DFT results

crystal; theory; remark; energy change on moving the defect from bulk TiN to the boundary (negative if energetically favourable) [eV]
diffusion of the interstitial H along the Σ3 (111)[1-10] symmetric tilt grain boundary in rock-salt TiN; RPBE; not checked against measurements; -1.26